Computed values

Crystal & Symmetry & Case & Functional & Remark & Result \\
\hline
FePt3 & P4/mmm & Nb substituting for Fe, 1 in 8 & r2SCAN+rVV10 & - & substitution energy -1.95 eV \\
rhombohedral CdHg3S2Te2 & R3m & arsenic-on-sulfur substitution (site 2 of 2), doped with 12.5% arsenic & DFT (LDA) & - & theoretical gap between filled and empty levels 0.000 eV \\
monoclinic Co8Pt3 & C2/m & - & MEAM (force field) & - & bulk modulus 209 GPa \\
orthorhombic BeZnTe2 & Pmc2_1 & neutral krypton interstitial, 32-atom simulation cell, with respect to the elemental phases & DFT-PBEsol & - & formation energy 3.66 eV \\
monoclinic TaNbCo2 (010) & P2_1/m & film thickness 3.9 Å & vdW-DF2 & doubtful: it includes the strain energy of another functional's geometry & surface energy 2.18 J/m2 \\
wolframite indium niobate & - & strontium-on-niobium substitution, 1/4 substitution & hybrid DFT (HSE06) & doubtful: it includes the strain energy of another functional's geometry & substitution energy 8.99 eV \\
SrV2O5 & P21/m & neutral V vacancy, 32-atom cell & DFT-PBEsol & doubtful: it relaxed to a cell whose proportions differ from the given one's by over 8% & net spin moment of the cell 3 μB; largest spin moment on one atom 0.782 μB \\
orthorhombic Nb2Ni2GeSi (010) & Pmc2_1 & film thickness 14.2 Å & HSE12 & doubtful: it includes the strain energy of another functional's geometry & surface energy 2.71 J/m2 \\